Calculated properties

When Ca3Mn2O5 [R-3m] is calculated with HSE06, the calculated least direct gap is 4.15 eV, the density is 4.11 g/cm³ and the energy above competing phases is 38 meV/atom.

When In2SiO5 [Pnnm] is calculated with r²SCANh, the calculated least direct gap is 3.82 eV, the calculated band gap with spin-orbit coupling is 3.73 eV, the density is 4.94 g/cm³ and the energy above competing phases is 70 meV/atom.